crystal; case; theory; remark; electron affinity [eV]
GST-124; 2D sheet, +1% uniaxial strain along the shortest lattice vector; rSCAN; doubtful; 4.3
GeSSe; sheet; HSE06 hybrid DFT; -; 5.7
AlN; sheet, +0.8% uniaxial strain along a shortest lattice vector; DFT (PBE); -; 2.4
CrAsS4; sheet; SCAN; not the ground state; 5.6
ZrSn3S8; 2D sheet, uniaxial ΔL/L_0 = -1.5% along the in-plane direction orthogonal to a shortest lattice vector; r2SCAN meta-GGA; -; 5.8
zirconium chloronitride; 2D sheet, in-plane ε_xx = ε_yy = +1.2%; DFT (PBEsol); -; 4.9
vanadium(IV) telluride; 2D sheet; DFT (PBE); -; 4.9
indium(II) sulfide; 2D sheet; revTPSS; -; 4.4
W2S3Se; 2D sheet, in-plane ε_xx = ε_yy = +2%; MS2; doubtful; 4.4
Bi2As2SeTe5; 2D sheet, using the Bi2Sb2SeTe5 cell parameters; optB86b-vdW; doubtful; 4.7
GeSc2Se4; 2D sheet, in-plane ε_xx = ε_yy = +0.75%; r2SCAN+rVV10; doubtful; 5.0
bismuth(III) bromide; 2D sheet; HSE06 hybrid DFT; -; 4.1
Bi2Br3I3; 2D sheet; DFT (PBE); doubtful; 4.1
molybdenum(IV) selenide; 2D sheet, using the MoS2 cell parameters; DFT-LDA; -; 4.0
InGaSe2; 2D sheet; HSE06 hybrid DFT; doubtful; 4.0
GeSb2S4; sheet; revTPSS; doubtful; 4.9
SbAsN2; sheet, +0.75% biaxial strain in its plane; HSE06@PBE; -; 2.7
antimony tritelluride; 2D sheet; HSE06@PBE; -; 4.2
HfTiS6; 2D sheet, in-plane ε_xx = ε_yy = +2%; HSE06 hybrid DFT; doubtful; 4.8
tungsten sulfide selenide; 2D sheet; HSEsol; doubtful; 3.2
HfSeTe; 2D sheet; r2SCAN meta-GGA; -; 4.7
MoSSe; 2D sheet; revPBE; doubtful; 3.7
InGaSSe; 2D sheet, in-plane ε_xx = ε_yy = -0.5%; DFT (PBE); doubtful; 4.6
WS2; sheet, -1% biaxial strain in its plane; DFT (PBE); -; 3.7
Ga3Te2Se; sheet, +4.5% biaxial strain in its plane; PBE0@PBE; doubtful; 3.8
WMoS4; 2D sheet, in-plane ε_xx = ε_yy = +1%; HSE06@PBE; -; 3.9
NaSbSeTe; 2D sheet, +2.4% uniaxial strain along the shortest lattice vector; RPBE; -; 4.4
In5GaTe2Se4; sheet; DFT (PBEsol); doubtful; 4.4
GeSe; sheet; DFT (PBEsol); -; 3.4
bismuth tellurium chloride; 2D sheet, +0.8% uniaxial strain along the shortest lattice vector; HSE06+D3(BJ); doubtful; 3.9
InCl; sheet; DFT (PBE); -; 2.5
molybdenum(IV) telluride; 2D sheet; RPBE; -; 3.8